DFT results

compound & symmetry & functional & result \\
\hline
sodium metaantimonite & C2/c & DFT (r2SCAN) & mean distance from the Na site to its 6 nearest neighbours 2.586 Å \\
BaCaLi$_2$P$_2$ & P$\bar{3}$m1 & WC & electron effective mass 0.46 electron masses \\